Simulation summary

ordered W0.25Mo0.75Te2 (space group P-6m2) by rSCAN (remark: doubtful) => direction-averaged hole mass mh (harmonic mean) 0.616 m_0
double perovskite Sr2NiMoO6 (space group I4/m), +3% axial strain in the [100] direction by PBEsol (remark: doubtful) => direction-averaged hole mass mh (harmonic mean) 0.681 m_0
KScTi2O6 (space group Pmm2) by r2SCAN (remark: doubtful) => direction-averaged hole mass mh (harmonic mean) 2.232 m_0
Sn2Pt2S7Se (space group Cm), -3% uniaxial strain along [100] by r²SCAN+rVV10 => direction-averaged hole mass mh (harmonic mean) 0.837 m_0